(101) surface of α-cristobalite SiO2 with 4.9 Q³ silanols/nm², band of the bend of OH bonded to Hf and Si (mixed with the Si-O stretch of OH bonded to Si; one mode per cell) at the reacting site after the step O-Hf(OMe)3* → O-HfH(OMe)2* + H2C=O (earlier: Hf(OMe)4 monomer binds at O-H and loses OMe as MeOH), 1.6 nm² cell; DFT-PBEsol (remark: such values missed their lab check in r2SCAN+rVV10; another conformer than in r2SCAN+rVV10; the product may have lower forms); ν̃_harm: 941 1/cm